Calculated properties

Crystal & Case & Functional & Result \\
\hline
Al(N(CH3)2)(iPr-amd) adsorbed on Al-terminated θ-CuAl2(001) & iPr-amd: N,N'-diisopropylacetamidinate & rev-vdW-DF2 & shortest bond from adsorbate Al to surface Al 2.64 Å; closest N(ads)–Al(surf) contact 2.03 Å; d_Al–C of the adsorbed species 2.38 Å; largest C-C bond length inside the adsorbate 1.53 Å; maximum Al-N bond length within the adsorbate 1.96 Å; maximum C-N bond length within the adsorbate 1.48 Å \\
Al(acac) adsorbed on Al-terminated RuAl(100) & acac: acetylacetonate & rev-vdW-DF2 & shortest bond from adsorbate Al to surface Al 2.89 Å; closest O(ads)–Al(surf) contact 1.86 Å; closest C(ads)–Al(surf) contact 2.17 Å; largest C-C bond length inside the adsorbate 1.52 Å; maximum Al-O bond length within the adsorbate 1.97 Å; maximum C-O bond length within the adsorbate 1.49 Å \\